DFT results

Ca₂Pd₃Ge in #166 was studied in DFT-PBEsol, where its phonon contribution to the resistivity at T = 300 K along the best-conducting axis equals 8.09 μΩ-cm, its ratio of the largest to the smallest principal resistivity equals 2.22, its resistivity due to phonon scattering at 77 K, calculated with Ziman's formula equals 2.23 μΩ-cm, its temperature coefficient of resistivity (TCR) due to electron-phonon scattering at 300 K equals 0.35 % per K, its τ_Drude(300 K) equals 21.0 fs and its unscreened plasma energy ħω_p calculated with the PBEsol functional equals 4.27 eV. Ce₂RuN₄ in #139 was studied in DFT (r2SCAN), where its density equals 7.56 g/cc, its cohesive energy (E_coh) equals 5.74 eV atom⁻¹ and its DOS(E_F) equals 0.357 per eV per atom. SrMgHg2 in P4/mmm was studied in r²SCAN, from the optical spectrum, where its plasma frequency of the Drude term equals 5.97 eV. Within hybrid DFT (HSE06), YSbSiO₆ in #149 is found to have a calculated minimum direct band gap of 6.14 eV. Within DFT-PBEsol, CaMg₂Si₂ in #123 is found to have a ρ(300 K) of 11 μΩ-cm. Lu₂RhIr in #225 was studied in DFT (LDA), where its formation enthalpy equals -1.0 eV atom⁻¹. Tl₃Cu₂Se₃ in #99 (wavelength: 633, thickness: 10) was studied in DFT (r2SCAN), where its plasma energy (minimum over polarisation directions) equals 1.26 eV, its energy width ΔE of the transparent range above the lowest plasmon resonance equals 0.00 eV, its 633 nm reflectivity equals 41 %, its LSPR quality factor −ε′/ε″ (λ = 633 nm) equals 0.00, its CIELAB lightness equals 71 and its CIELAB a* equals -3. Within DFT (r2SCAN), ThSbTe in #129 is found to have a calculated VBM–CBM gap of 0.0 eV. BiBrCl₂ in #62 was studied in r²SCAN+rVV10, where its net magnetization equals 0.0 μB/atom. Within DFT (r2SCAN), Ba3Lu2O5Te in P4/mmm is found to have an atomic volume of 20 Å³/atom. Within r²SCAN+rVV10, LiYZnTe3 in Cmc21 is found to have an atomic volume of 30 Å³/atom. Within r²SCAN+rVV10, RbTlCl in Cmcm is found to have a calculated VBM–CBM gap of 0.0 eV.